DFT results

We ran isotropic Eliashberg theory in r2SCAN on Cu3SeBr2 (Imm2) and found that its superconducting temperature by isotropic Eliashberg theory in r2SCAN, with any correction for spin-orbit coupling is 0.0 K.

We ran isotropic Eliashberg theory in r2SCAN on PrZrN2 (R-3m) and found that its superconducting temperature by isotropic Eliashberg theory in r2SCAN, with any correction for spin-orbit coupling is 3.3 K.

When Mg7Pd2Ga2 (C2/m) is calculated with isotropic Eliashberg theory in r2SCAN, the superconducting temperature by isotropic Eliashberg theory in r2SCAN, with any correction for spin-orbit coupling is 0.0 K.

We ran isotropic Eliashberg theory in r2SCAN on MgTi3N4 (Cmmm) and found that its superconducting temperature by isotropic Eliashberg theory in r2SCAN, with any correction for spin-orbit coupling is 5.6 K.

When BaNb5O8 (P4/m) is calculated with isotropic Eliashberg theory in r2SCAN, the superconducting temperature by isotropic Eliashberg theory in r2SCAN, with any correction for spin-orbit coupling is 0.3 K.

When TbPdCu4 (F-43m) is calculated with isotropic Eliashberg theory in r2SCAN, the superconducting temperature by isotropic Eliashberg theory in r2SCAN, with any correction for spin-orbit coupling is 0.1 K.

We ran isotropic Eliashberg theory in r2SCAN on Nb7Mo2 (Immm) and found that its superconducting temperature by isotropic Eliashberg theory in r2SCAN, with any correction for spin-orbit coupling is 10.5 K.

We ran isotropic Eliashberg theory in r2SCAN on D023-ZrGa3 (I4/mmm) and found that its superconducting temperature by isotropic Eliashberg theory in r2SCAN, with any correction for spin-orbit coupling is 0.0 K.

When ErMgAg (P-62m) is calculated with isotropic Eliashberg theory in r2SCAN, the superconducting temperature by isotropic Eliashberg theory in r2SCAN, with any correction for spin-orbit coupling is 0.3 K.

When Ti5Be3 (P4/mmm) is calculated with isotropic Eliashberg theory in r2SCAN, the superconducting temperature by isotropic Eliashberg theory in r2SCAN, with any correction for spin-orbit coupling is 0.8 K.

We ran isotropic Eliashberg theory in r2SCAN on Sc4GaS2 (Cmcm) and found that its superconducting temperature by isotropic Eliashberg theory in r2SCAN, with any correction for spin-orbit coupling is 0.6 K.

When Li3Sc5O8 (P-4m2) (spin-orbit: if heavy) is calculated with isotropic Eliashberg theory in r2SCAN, the superconducting temperature by isotropic Eliashberg theory in r2SCAN, with any correction for spin-orbit coupling is 0.4 K.

We ran isotropic Eliashberg theory in r2SCAN on LaZn4 (Cmcm) and found that its superconducting temperature by isotropic Eliashberg theory in r2SCAN, with any correction for spin-orbit coupling is 1.0 K.

We ran isotropic Eliashberg theory in r2SCAN on Pd5ZnS (P4/mmm) and found that its superconducting temperature by isotropic Eliashberg theory in r2SCAN, with any correction for spin-orbit coupling is 0.0 K.

We ran isotropic Eliashberg theory in r2SCAN on L12 TiAl3 (Pm-3m) and found that its superconducting temperature by isotropic Eliashberg theory in r2SCAN, with any correction for spin-orbit coupling is 0.0 K.

When Zr3InC4 (Pm-3m) is calculated with isotropic Eliashberg theory in r2SCAN, the superconducting temperature by isotropic Eliashberg theory in r2SCAN, with any correction for spin-orbit coupling is 0.0 K.

We ran isotropic Eliashberg theory in r2SCAN on Ag5Al6 (C2/m) (spin-orbit: if heavy) and found that its superconducting temperature by isotropic Eliashberg theory in r2SCAN, with any correction for spin-orbit coupling is 0.3 K.

We ran isotropic Eliashberg theory in r2SCAN on Ti5NbC5 (C2/m) and found that its superconducting temperature by isotropic Eliashberg theory in r2SCAN, with any correction for spin-orbit coupling is 0.0 K.

When MoCuZn2 (P4/mmm) (spin-orbit: if heavy) is calculated with isotropic Eliashberg theory in r2SCAN, the superconducting temperature by isotropic Eliashberg theory in r2SCAN, with any correction for spin-orbit coupling is 0.0 K.

When Ti2GaGe3 (Amm2) is calculated with isotropic Eliashberg theory in r2SCAN, the superconducting temperature by isotropic Eliashberg theory in r2SCAN, with any correction for spin-orbit coupling is 0.0 K.

We ran isotropic Eliashberg theory in r2SCAN on rock-salt ZrN (Fm-3m) and found that its superconducting temperature by isotropic Eliashberg theory in r2SCAN, with any correction for spin-orbit coupling is 13.6 K.

We ran isotropic Eliashberg theory in r2SCAN on Zr2O (P312) and found that its superconducting temperature by isotropic Eliashberg theory in r2SCAN, with any correction for spin-orbit coupling is 3.6 K.

We ran isotropic Eliashberg theory in r2SCAN on LaCoAl4 (Pmma) and found that its superconducting temperature by isotropic Eliashberg theory in r2SCAN, with any correction for spin-orbit coupling is 0.0 K.

When Ca2RhAl3 (P63/mmc) is calculated with isotropic Eliashberg theory in r2SCAN, the superconducting temperature by isotropic Eliashberg theory in r2SCAN, with any correction for spin-orbit coupling is 0.2 K.